Calculated properties

When a Ca atom occupying a Hf lattice site (CaHf) in monoclinic HfO2 (charge -1, spin 1/2, about C1 symmetry, nucleus: Hf with 7 O at 2.05 to 2.24 Å, 3.84 Å from the atom with the most spin) is calculated with r2SCAN on HSE06 geometries (remark: this charge is never the stable one; the isotropic part lacks core polarization), the A_iso(¹⁷⁷Hf) is -3.67 MHz and the ¹⁷⁷Hf dipolar HFC A_dip (A∥ = A_iso + 2A_dip) is -0.05 MHz.